Q: What does DFT-PBEsol give for NiNbGe(100) surface [Pnma, No. 62] (9.4 Å film)?
A: The specific surface energy is 2.84 J/m².